formula, symmetry, system, theory, remark, result, experimental value
SrCa3O4, Pm-3m, -, AFQMC, -, atomisation energy per atom 5.402 eV per atom, -
LiCuAl2S4, I-4, -, optB88-vdW, -, minimum optical phonon frequency ω_min at the Γ point (imaginary modes negative) 79.75 1/cm, -
InGa5As6, P31m, "+3% uniaxial strain along [11-20], other dimensions held", MACE-MPA-0 (machine-learned potential), -, minimum optical phonon frequency ω_min at the Γ point (imaginary modes negative) 54.56 1/cm, -
CaAg2SiSe2S2, C2, -, optB86b-vdW, -, V/N 22.4 Å³/atom, -
Zr4Fe2Pt2Bi3Sb, C2, -, hybrid DFT (HSE06), -, calculated direct band gap 1.615 eV, -
V3Mo2, R-3m, -2.25% [0001] uniaxial strain, DFT (r2SCAN), -, minimum optical phonon frequency ω_min at the Γ point (imaginary modes negative) 209.5 1/cm, -
MgIn2GeN4, I-42m, -, hybrid DFT (HSE06), -, V/N 13.5 Å³/atom, -
Ag2AsGaO4, P-3m1, keeping the Ag2InGaO4 lattice, hybrid DFT (HSE06), without LO-TO splitting, maximum zone-center phonon frequency (no LO-TO splitting) 661 1/cm, -
Zr2NiSi2, Immm, -, PBEsol+DMFT, -, largest screened d-shell local moment in the paramagnetic phase 0.072 μ_B; largest instantaneous d-shell moment m_inst 1.014 μ_B; quasiparticle mass renormalisation 1.083, -
Ti3TaN2, Imm2, -, DFT (r2SCAN), "doubtful: the average over energy may be far from the value at the Fermi level itself, and can even change the other way", D(E) averaged from about 0.2 eV below to about 0.2 eV above E_F 0.495 states/eV per atom, -
SrYAuS3, Cmcm, -, hybrid DFT (HSE06), -, calculated direct band gap 2.580 eV, -
TiMoRu, P4/nmm, -, DFT (PBEsol), -, "elastic modulus C33 371.6 GPa; elastic modulus C44 94.59 GPa; isotropically averaged Drude plasma energy 4.646 eV; ab-plane unscreened plasma frequency 5.200 eV; ħω_p,c 3.267 eV; ρ_0λ averaged over transport directions 10.84 10⁻¹⁶ Ω m²", -
Mg6SO3Se2, P1, +3% biaxial strain parallel to (100), SevenNet-0 (machine-learned potential), -, ΔE vs. the undeformed cell 12.22 meV per atom; ⟨σ_∥⟩ (tension positive) 3.528 GPa, -
Pb4MgS3Se2, I4mm, on the lattice of Pb4CdS3Se2, DFT (r2SCAN), -, average nearest-neighbour interatomic distance 2.768 Å; mean bond length between the Mg site and its 6 nearest neighbours 2.873 Å, -
TaRhCoZn, I-4m2, at 10 GPa, DFT (r2SCAN), -, a 3.958 Å; unit cell dimension c 6.665 Å; crystallographic density D_x 12.98 g/cm^3; average nearest-neighbour interatomic distance 2.587 Å; shortest bond length from Rh to its first coordination sphere 2.587 Å; longest Rh–neighbour distance in the first coordination sphere 2.799 Å, -
MgCd3Hg2S6, P3m1, "[11-20] axis strained by +1.6%, remaining dimensions unchanged", DFT (PBEsol), without LO-TO splitting, maximum zone-center phonon frequency (no LO-TO splitting) 350 1/cm, -
B2 FeAl, -, -, MACE-MPA-0 (machine-learned potential), without LO-TO splitting, maximum zone-center phonon frequency (no LO-TO splitting) 294 1/cm, -
Ta2WMo, Fm-3m, -, DFT-LDA, doubtful, D(E) averaged from about 0.2 eV below to about 0.2 eV above E_F 0.631 states/eV per atom; average v_F 7.441 10⁵ m/s, -
Ga4SiGe3O14, R-3m, -, WC, doubtful: it includes the strain energy of another functional's geometry, ΔE_f -1.76 eV per atom, -
tetragonal perovskite SrHfO3, -, -, mTASK, -, calculated band-gap energy 5.72 eV, "SrHfO3 (cubic perovskite, Pm-3m): band gap 6.1 eV"
kesterite Cu2ZnSnSe4, -, "(100) biaxial strain, ε_∥ = +1%, ε_⊥ = 0", hybrid DFT (HSE06), -, calculated direct band gap 0.867 eV; ΔE vs. the undeformed cell 1.630 meV per atom; ⟨σ_∥⟩ (tension positive) 1.255 GPa, unstrained Cu2ZnSnSe4 (I-4): band gap 1.0 eV (direct)
Al2B3N4P, Imm2, -, DFT-LDA, -, ΔE_f -1.03 eV per atom, -
CaBaTi2O6, Amm2, -, DFT (r2SCAN), -, ΔE_f -3.44 eV per atom, -
HfZrMn4, F-43m, -0.5% [110] uniaxial strain, AM05, -, net spin moment 0.46 Bohr magnetons per atom, -